PET-OMat-S+D3(BJ) (machine-learned potential) gives monoclinic In4Ga3AlN8 (Pm) a volume of 13.4 Å^3/atom.